{"formula": "bare W(110) surface", "case": "reaction Si(OH)(OtBu)3 → Si(OH)(OtBu)2* + OtBu* (Si(OH)(OtBu)3 = tris(tert-butoxy)(hydroxy)silane) at a full inhibitor layer of butanethiol (bound by BuSH → C4H9S* + ½ H2; 6.1 per nm²), surface cell area 1.48 nm², p = 10 Pa", "xc": "transition-state theory on optB88-vdW//r²SCAN+rVV10", "remark": "not checked against measurements; a surface atom is drawn up, over an unknown barrier; from a constrained structure, not a true saddle; with estimated vibrations", "decadic logarithm of the rate coefficient in s⁻¹ for reaction out of the adsorbed state at 250 °C": -112.7}
{"formula": "bare Ir(111) surface", "case": "bis(ethylcyclopentadienyl)ruthenium adsorbed on a full inhibitor layer of (dimethylamino)trimethylsilane (bound by SiMe3(NMe2) → SiC5H14N* + ½ H2; 1.9 per nm²), less one molecule per cell,, simulation cell cross-section 1.59 nm²", "xc": "r²SCAN+rVV10", "shortest adsorbate–surface H–Ir distance (H of the adsorbate, Ir of the surface) [Å]": 2.55, "z-position of the precursor Ru relative to the top heavy atom of the undisturbed layer [Å]": -0.4, "net Bader charge on the adsorbed molecule [e]": -0.05}
{"formula": "clean TiN(100) surface", "case": "reaction RuO4 → RuO3* + O* at a full inhibitor layer of diethyl sulfide (bound by Et2S → C2H5S* + C2H5*; 2.2 per nm²), simulation cell cross-section 1.78 nm²", "xc": "optB88-vdW//r²SCAN+rVV10", "remark": "not checked against measurements; an unconfirmed saddle; its electronic state is in doubt; other bonds change too", "Ea from the adsorbed state [eV]": 0.08}
{"formula": "dehydrated amorphous SiO2 with 1.4 free OH groups per nm² and strained, exposed Si atoms", "case": "reaction Ru(EtCp)2 → RuC14H17* + H* (Ru(EtCp)2 = bis(ethylcyclopentadienyl)ruthenium) at a full inhibitor layer of (dimethylamino)trimethylsilane (bound by SiMe3(NMe2) → SiC3H9* + C2H6N*; 0.7 per nm²), simulation cell cross-section 1.45 nm²", "xc": "r²SCAN+rVV10", "remark": "an unconfirmed saddle; one patch of a glass that a learned potential made; the slab has a lower form", "d(H–O) of the reacting pair at the TS [Å]": 1.35, "d(C–Si) of the reacting pair at the TS [Å]": 1.94, "d(O–Si) of the reacting pair at the TS [Å]": 1.97, "d(C–H) of the reacting pair at the TS [Å]": 1.37}
{"formula": "amorphous HfO2 with 6.7 OH/nm²", "case": "(cyclopentadienyl)trimethoxohafnium adsorbed on a full inhibitor layer of (dimethylamino)trimethylsilane (bound by SiMe3(NMe2) + H* → SiC3H9* + C2H7N; 2.5 per nm²), less one molecule per cell,, simulation cell cross-section 1.19 nm²", "xc": "rev-vdW-DF2//r²SCAN+rVV10", "remark": "not checked against measurements; one patch of a glass that a learned potential made", "molecular adsorption energy (negative if bound) [eV]": -1.20}
{"formula": "bare Cu(111) surface", "case": "reaction [C3H2N2]H* + HfCl4 → [C3H2N2]HfCl3* + HCl at a full inhibitor layer of imidazole (bound by imidazole → C3H3N2* + ½ H2; 6.1 per nm²), surface cell area 1.48 nm², p = 10 Pa", "xc": "transition-state theory on r²SCAN+rVV10", "remark": "not checked against measurements; with estimated vibrations", "lg(r_net / s⁻¹) per site, competing pathways excluded, T = 150 °C": -21.8, "lg(r_net / s⁻¹) per site, competing pathways excluded, T = 250 °C": -17.7, "lg(r_net / s⁻¹) per site, competing pathways excluded, T = 350 °C": -14.8}
{"formula": "Mo(110) + (2×1)-O(3-fold hollow) at θ = 1/2", "case": "reaction RuCp2 → C10H9Ru* + H* (by C-H scission, with the H going to the surface's O; RuCp2 = bis(cyclopentadienyl)ruthenium), simulation cell cross-section 1.12 nm²", "xc": "RPBE//r²SCAN+rVV10", "remark": "not checked against measurements", "final-state energy with products adsorbed, relative to reactants at infinite separation [eV]": 1.20}
{"formula": "bare Ru(0001) surface", "case": "reaction CoCp2 → C10H9Co* + H* (by C-H scission; CoCp2 = bis(cyclopentadienyl)cobalt) at a full inhibitor layer of (dimethylamino)trimethylsilane (bound by SiMe3(NMe2) → SiC5H14N* + ½ H2; 1.9 per nm²), less one molecule per cell,, simulation cell cross-section 1.57 nm²", "xc": "optB88-vdW//r²SCAN+rVV10", "remark": "not checked against measurements; an unconfirmed saddle", "ΔE‡ relative to the separated reactants [eV]": -1.07, "Ea from the adsorbed state [eV]": 0.30, "transition-state energy difference between the inhibited and uninhibited surfaces (inhibited − uninhibited, each at its best site) [eV]": 0.22}
{"formula": "amorphous Al2O3 with 7.2 OH nm⁻² after the reaction O-H* + MoOF4 → O-MoOF3* + HF", "case": "reaction MoOF3* + H2 → MoHF3(OH)*, simulation cell cross-section 1.11 nm²", "xc": "r²SCAN+rVV10", "remark": "one patch of a glass that a learned potential made; the slab has a lower form", "H–O separation at the saddle point for the bond that forms [Å]": 1.24, "Mo–H separation at the saddle point for the bond that forms [Å]": 1.83, "transition-state distance of the cleaved H-H bond [Å]": 1.07, "lower bound on the imaginary frequency of the transition state [1/cm]": 1560}
{"formula": "amorphous WO3 with 4.1 OH per nm² (a model of tungsten's native oxide), carrying the product of O-H* + RuCpEt(CO)2 → O-Ru(C5H5)(CO)2* + C2H6", "case": "reaction Ru(C5H5)(CO)2* + H2 → RuH(CO)2* + CpH, simulation cell cross-section 1.46 nm²", "xc": "r²SCAN+rVV10", "remark": "not checked against measurements; a lower path may exist; one patch of a glass that a learned potential made; the precursor's own reaction is doubtful", "Ea from the adsorbed state [eV]": 1.93, "ΔE‡ relative to the separated reactants [eV]": 1.83}
{"formula": "distorted bare cubic TaN(100) surface", "case": "MoO2Cl2 adsorbed on a full inhibitor layer of aniline (bound by aniline → C6H6N* + ½ H2; 3.9 per nm²), simulation cell cross-section 1.54 nm²", "xc": "optB88-vdW//r²SCAN+rVV10", "remark": "not checked against measurements; its electronic state is in doubt; the adsorbed precursor is ionized, so this holds only at about one per cell; the ideal slab's distortion is peculiar to this cell", "molecular adsorption energy (negative if bound) [eV]": -1.40}